DFT results

Crystal	Symmetry	Functional	non-SOC r2SCAN band gap [eV]
monoclinic Si2 Sn1 Te6	C2/c, No. 15	DFT (r2SCAN)	0.29
tetragonal Cs1 H2 Rb1	P4/mmm, No. 123	DFT (r2SCAN)	2.45